Simulation summary

trigonal SrBa3As2 (P-3m1, #164); r2SCAN; net magnetic moment: 0.0 μB per atom
tetragonal Pd4Ca2As3 (I-4m2, #119); r2SCAN; share of sunlight that a flat surface absorbs: 48 %; plasmonic quality −ε1/ε2 at 633 nm: 0.19; reflectance at 633 nm: 50 %; transmittance of daylight through a film 10 nm thick: 36 %
tetragonal In2Mg4Cs2P3 (I4/mmm, #139); r2SCAN+rVV10; volume: 30 Å³ per atom
rhombohedral ZrScB2C (R3m, #160); r2SCAN; net magnetic moment: 0.0 μB per atom
hexagonal MoWSe4 (P-6m2, #187); r2SCAN+D4; density-of-states mass of the electrons: 2.31 mₑ; electrons' least distance to the next band, among the states near their edge: 0.33 eV; electron mass in the lightest direction: 0.58 mₑ; electron mass in the heaviest direction: 8.82 mₑ; electrons' distance to the next band at their edge: 0.33 eV; density-of-states mass of the holes: 1.60 mₑ
tetragonal NiPt2Ge (I4/mcm, #140); r2SCAN, for the best-conducting or the mean polarisation; energy of the lowest plasmon for the best-conducting or the mean polarisation: 15.99 eV
rhombohedral PtLi8O6 (R-3, #148); r2SCAN; volume: 8 Å³ per atom
orthorhombic AgMg2Ca (Cmcm, #63), wavelength: 350, thickness: 10; PBEsol, from the optical spectrum; plasma energy of the free electrons: 4.91 eV
hexagonal ZnSrSi (P63/mmc, #194); PBEsol; spin polarisation of the current, negative for the minority spin: 0.0 %
tetragonal AlMo2Nb (P42/mmc, #131); r2SCAN; net magnetic moment: 0.0 μB per atom
orthorhombic BeNaN (Cmce, #64); r2SCAN; net magnetic moment: 0.0 μB per atom
monoclinic V2Mg2O7 (C2/m, #12); r2SCAN, of the electrons alone, at long wavelengths; refractive index: 2.013; birefringence: 0.241